crystal, symmetry, system, lab value, theory, remark, computed Eg^dir [eV]
ordered SbSBr0.25I0.75, Pm, +0.5% uniaxial strain along [001], -, HSE06@PBE, "doubtful: the step to a band edge, which was taken from another method's bands, may not hold here", 2.241
RuFeS4, P2/m, "+1.5% biaxial strain in the (010) plane, other dimensions held", -, GW (G0W0@PBEsol), -, 0.947
ordered W0.5Mo0.5S1.75Se0.25, P3m1, at 0.5 GPa, -, DFT (LDA), -, 1.086
ordered Ge0.25Si0.75O2, Pmmm, -1% uniaxial strain along [001], -, DFT-PBE, -, 4.044
NbS2Cl2, C2/m, -, -, HSE06@PBE, -, 2.266
SnSb2Te4, -, "nanosheet, +3% biaxial strain in its plane", -, HSE06@PBE, -, 0.963
MoSSe, -, "nanosheet, +3.6% uniaxial strain along a shortest lattice vector", -, GFN1-xTB (tight binding), -, 1.208
CsRbZrCl6, F-43m, -, -, HSE06@PBE, -, 5.371
Mg4NPCl2, I-4m2, -, -, HSE06@PBE, -, 2.780
InAl2N3, Cmc2_1, -, -, PBE0@PBE, -, 4.136
ordered Mg0.5Zn0.5Rh2O4, F-43m, -, -, DFT-PBEsol, -, 0.752
antifluorite dimagnesium germanide, Fm-3m, -, smallest direct gap = 1.64 eV, DFT-r2SCAN, -, 1.660
ordered Cd0.25Zn0.75S0.25Se0.75, R3m, -, -, PBE0@PBE, -, 3.021
GeTiO3, Amm2, -, -, HSEsol, -, 3.465
InAlN2, P3m1, on the lattice of ScAlN2, "Al0.5In0.5N (alloy, wurtzite, P63mc): optical gap = 2.56 eV (film, sputtered on sapphire, degenerate n-type 10^20-10^21 cm-3, Burstein-Moss shifted)", GW (G0W0@PBE), -, 1.631
Au5HCl4, I4/mmm, at 1.5 GPa, -, B3LYP, -, 1.260
cadmium metaarsenate, P-31m, +1% biaxial strain in the (0001) plane, -, HSE06+D3(BJ), -, 4.102
rubidium fluoride, F-43m, -, RbF (Fm-3m): band gap = 10.4 eV, GW (G0W0@PBE), -, 8.309
Al3P2As, P3m1, -, -, GW (G0W0@PBE), -, 3.181
WSSe, -, nanosheet, -, HSE06@PBE, -, 2.416
SnPtS4, P-3m1, +2.25% biaxial strain in the (0001) plane, -, PBE0, -, 2.517
ordered Cd0.75Hg0.25Te, P-43m, at 2 GPa, "Cd0.75Hg0.25Te (alloy, F-43m): optical gap = 1.15 eV (film, electrodeposited as x = 0.72, annealed at 300 C with Hg loss, optical absorption)", DFT-PBEsol, -, 0.359
ordered Sn0.25Si0.75, R3m, -, -, DFT-PBEsol, doubtful: the gap is so narrow that the bands may be crossed or inverted, 0.323
Li3AgAuCl5, Imm2, -, -, DFT-HSE06, -, 3.197